First-principles data

According to r2SCAN+U, triclinic F2 O1 V1 [P1, No. 1] has a formation energy from the elements of -2.86 eV per atom.

According to r2SCAN+rVV10, orthorhombic Ag1 Mg1 Rb1 Se2 [Cmme, No. 67] has a formation energy from the elements of -1.08 eV per atom.

According to r2SCAN+rVV10, tetragonal La5 P1 Sb4 [I4/mmm, No. 139] has a formation energy from the elements of -1.54 eV per atom.

According to DFT (r2SCAN), orthorhombic Dy2 Ge1 N5 Ta1 [Cmc2_1, No. 36] has a formation energy from the elements of -1.34 eV per atom.

According to DFT (r2SCAN), orthorhombic As2 Au1 [Pnnm, No. 58] has a formation energy from the elements of 0.02 eV per atom.

At the DFT (r2SCAN) level, tetragonal Ge1 Ru2 Si1 [P4/mmm, No. 123] shows a formation energy from the elements of -0.41 eV per atom.

At the r2SCAN+rVV10 level, Na2PbUTe4 [P2/m] shows a formation energy from the elements of -0.96 eV per atom.

According to r2SCAN+rVV10, C18H20CuN2O10S2 [P-1] has a formation energy from the elements of -0.41 eV per atom.

According to DFT (r2SCAN), monoclinic Bi2 Mg1 O5 [P2_1/c, No. 14] has a formation energy from the elements of -1.48 eV per atom.

At the r2SCAN+U level, monoclinic In1 La2 Ni1 O6 [P2_1/c, No. 14] shows a formation energy from the elements of -2.63 eV per atom.

At the DFT (r2SCAN) level, tetragonal Pr3Cu2CmO8 [P4mm, No. 99] shows a formation energy from the elements of -2.77 eV per atom.

According to DFT (r2SCAN), tetragonal Ga2 Mg1 S4 [P-42m, No. 111] has a formation energy from the elements of -1.06 eV per atom.

According to r2SCAN+rVV10, Rb2HgHCl5 [Cmc21] has a formation energy from the elements of -1.46 eV per atom.

According to DFT (r2SCAN), orthorhombic Al5 Ca1 Ir2 [Immm, No. 71] has a formation energy from the elements of -0.73 eV per atom.

At the DFT (r2SCAN) level, monoclinic Au8 Sc1 Zn2 [C2/m, No. 12] shows a formation energy from the elements of -0.34 eV per atom.

At the DFT (r2SCAN) level, hexagonal Co6 Mo1 W1 [P-6m2, No. 187] shows a formation energy from the elements of 0.10 eV per atom.

At the DFT (r2SCAN) level, monoclinic Ba2 Be2 Ce1 P4 [C2/m, No. 12] shows a formation energy from the elements of -1.10 eV per atom.

At the r2SCAN+rVV10 level, trigonal Cl6 Cs1 Li1 Pb1 [P312, No. 149] shows a formation energy from the elements of -1.52 eV per atom.

According to DFT (r2SCAN), tetragonal Ni1 Rh1 Si2 [P4mm, No. 99] has a formation energy from the elements of -0.57 eV per atom.

At the DFT (r2SCAN) level, cubic Fe4 Pd1 W1 [F-43m, No. 216] shows a formation energy from the elements of 0.11 eV per atom.

According to DFT (r2SCAN), tetragonal Ca1 Pt1 Rh1 Y1 [P4mm, No. 99] has a formation energy from the elements of -0.89 eV per atom.

According to DFT (r2SCAN), tetragonal Ba1 Eu1 O6 Zr2 [P4/mmm, No. 123] has a formation energy from the elements of -3.54 eV per atom.

At the r2SCAN+rVV10 level, monoclinic C11H12N6O3 [Cc, No. 9] shows a formation energy from the elements of -0.14 eV per atom.

At the DFT (r2SCAN) level, KTlSn [C2/m] shows a formation energy from the elements of -0.25 eV per atom.

At the DFT (r2SCAN) level, tetragonal Au1 Ge2 Y2 [P4/mbm, No. 127] shows a formation energy from the elements of -0.88 eV per atom.

According to DFT (r2SCAN), Ba9In3N2 [P-3m1] has a formation energy from the elements of -0.54 eV per atom.

According to r2SCAN+rVV10, monoclinic F9 Mo2 O2 Rb1 [P2/c, No. 13] has a formation energy from the elements of -2.79 eV per atom.

At the DFT (r2SCAN) level, monoclinic Cd2 K6 O5 [Cm, No. 8] shows a formation energy from the elements of -1.22 eV per atom.

According to r2SCAN+U, cubic Ac2 Fe1 Li1 O6 [Fm-3m, No. 225] has a formation energy from the elements of -2.77 eV per atom.

According to r2SCAN+rVV10, NH4F·NH3 [Pca21] has a formation energy from the elements of -0.72 eV per atom.

At the DFT (r2SCAN) level, Ga2(HPO3)3 [P63/m] shows a formation energy from the elements of -1.84 eV per atom.

At the r2SCAN+U level, Ba4CaCu2V4F28 [C2] shows a formation energy from the elements of -3.38 eV per atom.